Simulation summary

FeOTe [Cmmm, orthorhombic] by r²SCAN -> largest spin moment within a sphere 3.39 μB
C₂₀H₁₀CoN₁₂ [P-1, triclinic] by r²SCAN+rVV10 -> largest spin moment within a sphere 2.57 μB
IrNiSe₆ [P-1, triclinic] by r²SCAN -> largest spin moment within a sphere 0.17 μB
Np₂HgRb₂Se₆ [C2/m, monoclinic] by r²SCAN+rVV10 -> largest spin moment within a sphere 3.01 μB
Fe7Al12 [P-1] by r²SCAN -> largest spin moment within a sphere 2.40 μB
VLiRb₂I₆ [C2/m, monoclinic] by r²SCAN+U+rVV10 -> largest spin moment within a sphere 2.01 μB
Ag2ZnCoF6 [P21/c] by r²SCAN+U -> largest spin moment within a sphere 2.65 μB, best other order less best altermagnet -0.2 meV per magnetic atom
Mn₄OF₈ [Cc, monoclinic] by r²SCAN+U -> largest spin moment within a sphere 4.18 μB, best other order less best altermagnet -3.9 meV per magnetic atom
OsLi₆N₄ [P4₂/nmc, tetragonal] by r²SCAN -> largest spin moment within a sphere 0.63 μB
K2ZnCoF6 [Fm-3m] by r²SCAN+U -> largest spin moment within a sphere 2.64 μB
MoLuRa₂O₆ [Immm, orthorhombic] by r²SCAN+U -> largest spin moment within a sphere 0.55 μB
CoK₂SiO₄ [Pca2₁, orthorhombic] by r²SCAN+U -> largest spin moment within a sphere 2.49 μB, mean spin splitting in the top 1 eV of filled states 0.001 eV, mean spin splitting in the bottom 1 eV of empty states 0.001 eV